Calculated properties

formula, system, method, remark, binding energy E_b of the fluorine 1s level with respect to the vacuum level of the surface without adsorbates (calibrated to one measured line) [eV]
amorphous HfO2 surface at a coverage of 6.7 OH per nm², "F atom (bonded to Ta, and to Hf of the surface; F-Ta 2.11 Å, F-surface Hf 2.18 Å) of intact adsorbed TaF5, θ = 0.84 nm⁻²", PBEsol ΔSCF on r²SCAN+rVV10 geometries, "its lab check passed, but had no case like this; one small patch, and a learned potential made the glass", 689.73